DFT results

r²SCAN with HSE06 band edges predicts that a C-for-O substitution in thulium uranium oxide Tm6UO12 (R-3) (18f site at (0.03, 0.2, 0.89), most favorable growth conditions for the defect) (remark: further charges may be stable) has an E_f(q = +2, EF = E_VBM) of 0.35 eV. r²SCAN+U gives the cesium iron iridium oxide CsFeIrO6 (P312) an electric field gradient (EFG) Vzz at iridium nuclei of -52.6 ×10²¹ V/m², an asymmetry parameter of the electric field gradient at Ir of 0.00, a magnitude of CQ(Ir) of 1038 MHz and a highest-frequency Ir NQR line of 519 MHz. r²SCAN with HSE06 band edges predicts that Mn on Zr's site in ZrO2 (P42/nmc) (in the growth that favours it most) has an E_f(q = +1, EF = E_VBM) of 0.02 eV, an E_f(q = 0, EF = E_VBM) of 1.39 eV, an E_f(q = -1, EF = E_VBM) of 4.02 eV and an E_f(q = -2, EF = E_VBM) of 7.03 eV. r²SCAN predicts that Zr5IrCu4 intermetallic (P4/mmm) has an electric field gradient (EFG) Vzz at iridium nuclei of -12.0 ×10²¹ V/m², an asymmetry parameter of the electric field gradient at Ir of 0.00, a magnitude of CQ(Ir) of 236 MHz and a highest-frequency Ir NQR line of 118 MHz. DD-RSH-CAM gives a vanadium-on-Zn antisite in zinc vanadium oxide Zn4V2O9 (P21) (Wyck. 2a, frac. coords. 0.28 0.7 0.39) an ε(2+/3+) − Ev of 1.87 eV, an Ec − ε(2+/3+) of 3.78 eV, an ε(0/+) − Ev of 3.46 eV and an Ec − ε(0/+) of 2.19 eV. r²SCAN gives ScIr4CuGa2 (P4/mmm) a magnitude of CQ(Ir) of 88.3 MHz and a highest-frequency Ir NQR line of 46.3 MHz. r²SCAN predicts that Ti4Nb3Rh intermetallic (Pmmm) has a Curie–Weiss temperature of -2.8 K. HSE06 predicts that a F-for-Se substitution in Cu6Zn3Sn3Se4S8 (Cm) (Wyck. 2a, frac. coords. 0.22 0 0.42) has an ε(-/+) − Ev of 0.70 eV and an Ec − ε(-/+) of 0.22 eV. r²SCAN+rVV10 predicts that Rb8Br4Cl3 (C2/m) has a conduction-band density-of-states effective mass of 0.81 m_0, an electron effective density of states (Nc) at room temperature of 1.8e+19 cm^-3, an energy difference from the first conduction band to the next with the same spin of 0.99 eV, an effective mass of a hole (m*h) of 3.7 m_0, a valence band DOS mass of 4.4 m_0 and a VB effective density of states at room temperature of 2.3e+20 cm^-3. r²SCAN predicts that FeGa4Al (I4/mcm) has a Curie temp. of 445 K, a mean-field ordering temperature of 501 K, a Curie–Weiss temperature of 501 K and a total magnon bandwidth W_mag of 271 meV. r²SCAN with HSE06 band edges gives a W-for-Nb substitution in langasite-type Ca3Al3NbSi2O14 an ε(0/+) − Ev of 4.22 eV, an Ec − ε(0/+) of 1.38 eV, an ε(-/0) − Ev of 5.01 eV and an Ec − ε(-/0) of 0.58 eV. r²SCAN gives Hf3Mn2Pt (P4/mmm) an electric field gradient (EFG) Vzz at platinum nuclei of -27.3 ×10²¹ V/m² and an asymmetry parameter of the electric field gradient at Pt of 0.00. r²SCAN gives the strontium iridium oxide Sr3Ir2O7 (P2/c) an absolute local spin moment on Ir including SOC of 0.16 Bohr magnetons. r²SCAN+U predicts that the barium europium cobalt oxide BaEu2CoO5 (Immm) has a reflectivity at 450 nm of 12 %, a reflectivity at 550 nm of 12 %, a reflectivity at 633 nm of 12 % and a reflectivity at 650 nm of 11 %. r²SCAN+rVV10 gives a film of Ni2Si (100) on SiO2 (110) (I-42d) (remark: this method failed a lab check: work of separation) an ideal work of separation of 0.67 J/m^2. r²SCAN + SOC gives conduction electrons in ruthenium aluminum boride Ru4Al3B2 (P4/mmm) (remark: The undoped crystal's own electrons and holes change the coefficient by 10 μV/K or more up to 10²¹ per cm³ at 300 K, up to 10²¹ at 600 K and up to 10²¹ at 900 K, and the second set's often at heavier doping and lower temperature too. Those values, of which some even have their sign reversed, hang on the overlap, and on giving electrons and holes the same relaxation time. r2SCAN can close a real gap. HSE06 gives these bands no gap) a thermopower at 900 K for a doping level of 1e+18 cm⁻³ of 8 μV/K, a thermopower at 900 K for a doping level of 1e+19 cm⁻³ of 8 μV/K, a thermopower at 900 K for a doping level of 1e+20 cm⁻³ of 8 μV/K and a thermopower at 900 K for a doping level of 1e+21 cm⁻³ of 8 μV/K.